DFT results

formula; space group; case; experiment; functional; remark; ω_max(Γ) [cm^-1]
lead fluoride (PbF4); I4/mmm, no. 139; (001) biaxial strain, ε = +1%; -; rev-vdW-DF2; without LO-TO splitting; 569
CaOBr; C2/m, no. 12; -; -; MACE-MPA-0+D3(BJ) (machine-learned potential); without LO-TO splitting; 968
intermetallic Pt2AgAu5; I4/mmm, no. 139; ε_[110] = -3%, uniaxial; -; DFT-HSE06; without LO-TO splitting; 170
intermetallic Sc4Au3In; R-3m, no. 166; 3 GPa; -; MACE-MPA-0 (machine-learned potential); without LO-TO splitting; 197
rhombohedral alite (Ca3SiO5); -; (10-10) biaxial strain, ε = -2.4%; -; PET-OMAD-S+D3(BJ) (machine-learned potential); without LO-TO splitting; 993
ordered ZnS0.8Te0.2; I-4m2, no. 119; -; -; rev-vdW-DF2; without LO-TO splitting; 318
gallium oxide (GaO); Immm, no. 71; 8 GPa; -; DFT-PBEsol; without LO-TO splitting; 606
beryllium zinc sulfide (Be3Zn2S5); R3m, no. 160; -; -; DFT-r2SCAN; without LO-TO splitting; 636
Li2Tl2STe3; C2, no. 5; (001) biaxial strain, ε = +1%; -; MACE-MPA-0 (machine-learned potential); without LO-TO splitting; 338
beryllium mercury zinc selenide (BeHg2Zn2Se5); I-4m2, no. 119; -; -; DFT-r2SCAN; without LO-TO splitting; 472
4H-Ge; -; -; Ge (diamond, Fd-3m): highest zone-centre phonon = 300.7 cm⁻¹ (single crystal, 298 K, Raman scattering); PET-MAD-S 1.6 (machine-learned potential); without LO-TO splitting; 288
Mg4SnS4Te; R3m, no. 160; cell parameters taken from Cd4SnS4Te; -; DFT-r2SCAN; without LO-TO splitting; 323